DFT results

When Os on Ga's site in zinc-blende GaAs [F-43m] (charge 0, spin 1/2, about C3v symmetry, nucleus: As with 1 Os at 2.38 Å and 3 Ga at 2.46 to 2.49 Å, 2.38 Å from the atom with the most spin, mean of 3 alike) is calculated with HSE06 hybrid DFT (remark: sensitive to the k-mesh), the quadrupole coupling eQVzz/h of ⁷⁵As is -23.4 MHz, the field-gradient asymmetry η is 0.06, the net spin on the atom (in its Voronoi cell) is 0.019 electrons, the net s spin on the atom (in its PAW sphere) is -0.001 electrons, the net p spin on the atom (in its PAW sphere) is -0.009 electrons and the net d spin on the atom (in its PAW sphere) is 0.006 electrons.